r2SCAN meta-GGA predicts that MgCdPt3Si [R3m] has a volume per atom of 16 Å3/atom.
r2SCAN meta-GGA gives Ag9Cu [C2/m] a volume per atom of 17 Å3/atom.
evGW0@r²SCAN gives Bi3GaS3Te3 [Pm, monoclinic] (-1.2% isotropic strain within the (001) plane) a theoretical band gap of 1.2 eV.
HSE06 hybrid DFT gives K2ScTlCl6 [R3] (R3 order with 20% unlike pairs) a volumetric mass density of 2.787 g cm⁻³, a mean nearest-neighbour (NN) spacing of 2.696 angstrom, a lattice parameter a of 7.587 angstrom and a c of 38.74 angstrom.
rMS-RPBEl predicts that Mn2Se6Ti [P-3m1, trigonal] (at 4 GPa) has a density of states N(E) averaged over approximately EF ± 0.2 eV of 0.353 states/eV per atom, a spin polarization ratio near the Fermi energy of 24.92 % and a highest spin moment of any atom of 3.144 Bohr magnetons.
DFT (PBEsol) predicts that Si3CSe8 [C2] has an ε(0) of 8.
DFT (PBEsol) predicts that Hf3OSi [Cmcm, orthorhombic] (at 1.5 GPa) has a volume per atom of 15 Å3/atom.
MACE-MPA-0 (machine-learned potential) gives ordered In0.75Ga0.25As0.75P0.25 [P4/mmm, tetragonal] (-1.2% isotropic strain within the (001) plane) a strain energy per atom of 3.022 meV atom⁻¹ and an average in-plane stress (tensile positive) of -1.903 GPa.
DFT (PBEsol) gives AlGa6La [P4/mmm, tetragonal] (uniaxially strained by +2% along [110]) a volume per atom of 20 Å3/atom.
DFT (PBEsol) gives CrCuI6Rb2 [P-3m1, trigonal] a highest spin moment of any atom of 2.975 Bohr magnetons.
MACE-MPA-0 (machine-learned potential) gives CFeIrMgRu [Pmmm, orthorhombic] (remark: not the ground state) a bulk modulus B0 of 193 GPa.
HSE06 hybrid DFT gives lithium scandium oxide [R-3m, rhombohedral] a volumetric mass density of 2.807 g cm⁻³, a mean nearest-neighbour (NN) spacing of 1.848 angstrom, a lattice parameter a of 3.193 angstrom, a c of 16.87 angstrom and an avg. NN distance at the Li site (2 neighbors) of 1.756 angstrom.
r²SCAN+D3(BJ) predicts that C8H8I4 [P21/c, monoclinic] (uniaxially strained by +1% along [010]) has a theoretical Eg (direct) of 2.723 eV.
MACE-MPA-0 (machine-learned potential) predicts that Ir2MgO6 [P42/mnm, tetragonal] has a volume per atom of 11 Å3/atom.
r2SCAN meta-GGA gives Ge2O4Sn [Pmc21, orthorhombic] a heat of formation of -1.5 eV atom⁻¹.
DFT (PBEsol) gives sigma-AlTa2 [P42/mnm, tetragonal] (+1.2% isotropic strain within the (001) plane) a density of states N(E) averaged over approximately EF ± 0.4 eV of 0.641 states/eV per atom, a strain energy per atom of 5.440 meV atom⁻¹ and an average in-plane stress (tensile positive) of 4.290 GPa.